DFT results

t-Hf$_{0.75}$Zr$_{0.25}$O$_{2}$:Ga (P42/nmc) with 12.5% Ga on the cation sublattice and 3.12% charge-compensating V_O on the O sublattice, unstressed, disorder represented by a single Hf$_{21}$Zr$_{7}$Ga$_{4}$O$_{62}$ quasirandom cell by PBEsol (remark: not checked against measurements; the tetragonal cell is distorted, and is tetragonal only on average) -> theoretical bandgap energy (counting any defect levels) 3.80 eV